{"formula": "free-standing TiO2(110) thin film (rutile, P42/mnm, 6 cation layers)", "case": "2×1 cell, bare, 1 Sr_Ti + 1 V_O per 38 Å² cell, dopants in the second cation layer", "xc": "r2SCAN on r2SCAN+rVV10 geometries", "remark": "not checked against measurements", "solution energy (taking up rock-salt SrO and giving off rutile TiO2) [eV per Sr]": 0.675, "doping-induced change in the vacuum level difference (dopant-side surface minus opposite surface) [eV]": 0.35}
{"formula": "free-standing (111) slab of polar orthorhombic (Pca21) ZrO2 with 6 cation layers", "case": "c-polarized, +P face with 1 extra OH⁻ and −P face with 1 extra H⁺, doped 1 Sr for Zr with 1 O vacancy per 46 Å² cell, dopants central", "xc": "PBEsol on r2SCAN+rVV10 geometries", "remark": "not checked against measurements; the doped film is only metastable", "E_sol (from rock-salt SrO, releasing m-ZrO2) [eV per Sr]": 0.964}